Q: What does HISS give for MnCuAl2 [P4/mmm]?
A: The volume is 14.2 Å3/atom.